First-principles data

## monoclinic Bi3SbS6 [P2_1/m, #11]
r²SCAN+rVV10 results
bulk elastic modulus: 34 GPa

## orthorhombic SbSe2 [Cmc2_1, #36]
r²SCAN+rVV10 results
bulk elastic modulus: 29 GPa

## triclinic LiCa2ICl3F [P-1, #2]
r²SCAN+rVV10 results
bulk elastic modulus: 14 GPa

## tetragonal BiAlO3 [I4/m, #87]
r²SCAN+rVV10 results
bulk elastic modulus: 91 GPa